Within DFT-r2SCAN, CoMn on amorphous ZrO2 (remark: a learned potential made the glass) is found to have a Φm of the separated electrode of 4.13 eV and an unrelaxed Wad of 2.24 J/m^2.
Within DFT-r2SCAN, Bi deposited on amorphous ZrO2 (remark: a learned potential made the glass) is found to have a Φm of the separated electrode of 4.06 eV and an unrelaxed Wad of 0.198 J/m^2.
Within DFT-r2SCAN, CuTi deposited on amorphous ZrO2 (remark: a learned potential made the glass) is found to have a Φm of the separated electrode of 3.60 eV and an unrelaxed Wad of 3.79 J/m^2.
Ta deposited on amorphous HfO2 was studied in DFT-r2SCAN (remark: a learned potential made the glass), where its Φm of the separated electrode equals 4.00 eV and its unrelaxed Wad equals 3.40 J/m^2.
CoSc on amorphous Al2O3 was studied in DFT-r2SCAN (remark: a learned potential made the glass), where its Φm of the separated electrode equals 3.01 eV and its unrelaxed Wad equals 3.36 J/m^2.
Sr3Ti on amorphous ZrO2 was studied in DFT-r2SCAN (remark: a learned potential made the glass), where its Φm of the separated electrode equals 2.78 eV.
TiTl deposited on amorphous Al2O3 was studied in DFT-r2SCAN (remark: a learned potential made the glass), where its Φm of the separated electrode equals 3.67 eV and its unrelaxed Wad equals 0.909 J/m^2.
TcW deposited on amorphous Al2O3 was studied in DFT-r2SCAN (remark: a learned potential made the glass), where its Φm of the separated electrode equals 4.21 eV and its unrelaxed Wad equals 2.17 J/m^2.